First-principles data

SrNiC2 (Amm2)
functional: r2SCAN meta-GGA
strontium phonon band centre: 137 cm-1
nickel phonon band centre: 209 cm-1
carbon phonon band centre: 605 cm-1

CoTi2O10P2 (P2_1/c)
functional: r²SCAN+U
highest lattice vibrational frequency: 1217 cm-1
zone-center wavenumber νLO of the highest longitudinal mode: 1213 cm-1
DOS-weighted average phonon frequency ωav: 479 cm-1
Debye temperature θD from the average phonon frequency: 918 K
maximum phonon gap width Δω_max: 156 cm-1
zero-point vibrational energy: 89.0 meV/atom

Ca2Ti2SnO8 (C2/m), holes
functional: HSE06 + spin-orbit coupling
thermopower at 600 K for a doping level of 1e+18 cm⁻³: 829 μV K⁻¹
thermopower at 600 K for a doping level of 1e+19 cm⁻³: 631 μV K⁻¹
thermopower at 600 K for a doping level of 1e+20 cm⁻³: 433 μV K⁻¹
thermopower at 600 K for a doping level of 1e+21 cm⁻³: 239 μV K⁻¹

Ca2SrBaSb2O (I4mm), T = 600 K
functional: r²SCAN+rVV10
third- to second-order force ratio F3/F2 in percent at classical thermal displacements: 22
four-phonon share of heat-carrying phonon scattering in per cent: 14
percentage contribution of tunneling to thermal conductivity: 8

FeCuP2O7 (P1)
functional: PBEsol+U
remark: signs depend on the cell's orientation
d34: -2.7 pC/N
d36: 0.2 pC/N

AgRb2AsS4 (P-1), p-type conduction
functional: r²SCAN + spin-orbit coupling
thermopower at 300 K for a doping level of 1e+18 cm⁻³: 664 μV K⁻¹
thermopower at 300 K for a doping level of 1e+19 cm⁻³: 466 μV K⁻¹
thermopower at 300 K for a doping level of 1e+20 cm⁻³: 272 μV K⁻¹
thermopower at 300 K for a doping level of 1e+21 cm⁻³: 99 μV K⁻¹

AuBaO2 (C2/m)
functional: r2SCAN meta-GGA
Ba root mean square displacement (1D RMSD) at 0 K: 0.041 Å
Au root mean square displacement (1D RMSD) at 0 K: 0.034 Å
O root mean square displacement (1D RMSD) at 0 K: 0.060 Å

rhombohedral double perovskite BiBa2SbO6
functional: r2SCAN meta-GGA
remark: without LO-TO splitting
top zone-centre optical mode: 685 cm-1